formula	space group	system	theory	remark	result
Co5Ge2Si3	P4/mmm	+2.25% biaxial strain in the (001) plane	DFT-PBEsol	-	DOS within ~0.2 eV of EF 0.789 states/eV per atom; spin polarization near the Fermi level -26.89 %; largest atomic spin magnetic moment 0.601 μ_B; strain energy per atom 6.240 meV per atom; average in-plane stress (σxx + σyy)/2 (tensile > 0) 3.178 GPa
dyscrasite (Ag3Sb)	Pmm2, No. 25	-	LAK	-	DOS within ~0.2 eV of EF 0.283 states/eV per atom; mean Fermi speed 8.734 10⁵ m/s
tetragonal Al2Ti3Y3C2	P4mm, No. 99	+4.5% biaxial strain in the (100) plane	DFT-PBE	-	DOS within ~0.2 eV of EF 0.822 states/eV per atom; strain energy per atom 42.40 meV per atom; average in-plane stress (σxx + σyy)/2 (tensile > 0) 7.042 GPa
monoclinic TaHfSe4	P2/m, No. 10	-	LDA (VWN)	-	DOS within ~0.2 eV of EF 0.361 states/eV per atom
tetragonal SnNiCoSi	P4mm, No. 99	-	PBEsol+SOC	doubtful	DOS within ~0.2 eV of EF 0.534 states/eV per atom
trigonal Ti3S4Te2	P-3m1, No. 164	-	DFT-r2SCAN	-	DOS within ~0.2 eV of EF 0.346 states/eV per atom
NaSb	P4/mmm	on the lattice of NaBi	DFT-PBEsol	-	DOS within ~0.2 eV of EF 0.372 states/eV per atom; mean Fermi speed 10.75 10⁵ m/s
hexagonal VBiTe4	P-6m2, No. 187	-	r²SCAN+rVV10	-	DOS within ~0.2 eV of EF 0.470 states/eV per atom; spin polarization near the Fermi level 20.06 %; largest atomic spin magnetic moment 1.317 μ_B
tetragonal Ti2YLaO6	P4/mmm, No. 123	-	DFT-PBEsol	-	DOS within ~0.2 eV of EF 0.393 states/eV per atom
tetragonal RuCoSi2	P4mm, No. 99	-	DFT-PBE	-	DOS within ~0.2 eV of EF 0.621 states/eV per atom; mean Fermi speed 2.679 10⁵ m/s
PtHfS2Te2	-	2D slab	DFT-PBE	doubtful	DOS within ~0.2 eV of EF 0.271 states/eV per atom
cubic AlAgTa6	Pm-3, No. 200	+0.75% biaxial strain in the (001) plane	DFT-PBE	-	DOS within ~0.2 eV of EF 1.357 states/eV per atom
monoclinic Al5PtTi2	P2, No. 3	on the lattice of Ti2NiAl5	DFT-PBEsol	-	DOS within ~0.2 eV of EF 0.561 states/eV per atom
B1 ZrN	-	-	DFT-PBE	-	DOS within ~0.2 eV of EF 0.336 states/eV per atom; mean Fermi speed 10.12 10⁵ m/s
W3Ge2Si4	Fmm2	-	DFT-r2SCAN	doubtful	DOS within ~0.2 eV of EF 0.087 states/eV per atom
AuCoSe2	R3m	-	SCAN	-	DOS within ~0.2 eV of EF 0.705 states/eV per atom; mean Fermi speed 4.218 10⁵ m/s
orthorhombic NbCoO4	Cmmm, No. 65	at 10 GPa	MS2	-	DOS within ~0.2 eV of EF 0.097 states/eV per atom
Mo6NiRh	Pm-3	+1% biaxial strain in the (110) plane	DFT (LDA)	-	DOS within ~0.2 eV of EF 1.268 states/eV per atom
monoclinic Zr2CN	C2/m, No. 12	+3.6% biaxial strain in the (001) plane	DFT-r2SCAN	-	DOS within ~0.2 eV of EF 0.261 states/eV per atom; strain energy per atom 50.40 meV per atom; average in-plane stress (σxx + σyy)/2 (tensile > 0) 16.69 GPa
monoclinic CuW3Ti2	C2, No. 5	at 12 GPa	DFT-PBE	-	DOS within ~0.2 eV of EF 0.998 states/eV per atom
Ti2TaAg3	P4/mmm	-	DFT-PBE	-	DOS within ~0.2 eV of EF 0.998 states/eV per atom
orthorhombic Fe2MoB4	Immm, No. 71	-1.5% uniaxial strain along [010], other dimensions held	DFT-r2SCAN	-	DOS within ~0.2 eV of EF 0.389 states/eV per atom; spin polarization near the Fermi level -45.13 %; largest atomic spin magnetic moment 1.157 μ_B
PtNi3SiGe3	Pm	-2.4% uniaxial strain along [001]	DFT-PBEsol	-	DOS within ~0.2 eV of EF 0.285 states/eV per atom; strain energy per atom 3.506 meV per atom; σ_uniaxial (tensile > 0) -3.323 GPa
orthorhombic Nb2HfMg	Pmm2, No. 25	at 8 GPa	DFT-PBEsol	-	DOS within ~0.2 eV of EF 1.023 states/eV per atom
trigonal V2Pb2Te5	P-3m1, No. 164	-	rSCAN	-	DOS within ~0.2 eV of EF 0.585 states/eV per atom; spin polarization near the Fermi level 86.38 %; largest atomic spin magnetic moment 2.318 μ_B
L11 NiCu	R-3m	-	WC	doubtful	DOS within ~0.2 eV of EF 0.833 states/eV per atom; spin polarization near the Fermi level -28.54 %; largest atomic spin magnetic moment 0.210 μ_B
tetragonal Zr4HfN5	I4/m, No. 87	+3.6% biaxial strain in the (100) plane, other dimensions held	DFT-PBE	-	DOS within ~0.2 eV of EF 0.359 states/eV per atom; strain energy per atom 52.62 meV per atom; average in-plane stress (σxx + σyy)/2 (tensile > 0) 18.01 GPa
cubic Laves phase Ni2La	-	+1.5% biaxial strain in the (111) plane	DFT-PBE	-	DOS within ~0.2 eV of EF 0.589 states/eV per atom; strain energy per atom 3.218 meV per atom; average in-plane stress (σxx + σyy)/2 (tensile > 0) 2.013 GPa
PrYAl4	F-43m	+2% biaxial strain in the (001) plane	DFT-PBE	doubtful: the cells may be in different spin or electronic states, so their differences needn't come from the stated change	DOS within ~0.2 eV of EF 1.706 states/eV per atom; spin polarization near the Fermi level 60.92 %; largest atomic spin magnetic moment 2.054 μ_B; strain energy per atom 6.428 meV per atom
YBaCuFeO5	P4mm	-1.5% uniaxial strain along [001]	revPBE	-	DOS within ~0.2 eV of EF 0.244 states/eV per atom; spin polarization near the Fermi level -5.98 %; largest atomic spin magnetic moment 3.060 μ_B
hexagonal Ni2Ge	P63/mmc, No. 194	at 20 GPa	revTPSS	-	DOS within ~0.2 eV of EF 0.545 states/eV per atom
monoclinic Ni3Fe2Mn	C2/m, No. 12	-1% uniaxial strain along [100]	DFT-PBEsol	-	DOS within ~0.2 eV of EF 1.395 states/eV per atom; spin polarization near the Fermi level 1.03 %; largest atomic spin magnetic moment 2.117 μ_B; strain energy per atom 0.665 meV per atom; σ_uniaxial (tensile > 0) -1.992 GPa